tetragonal ordered Cd0.5Zn0.5SnO2 (No. 99), 2 GPa by LDA → volume 13.8 Å³/atom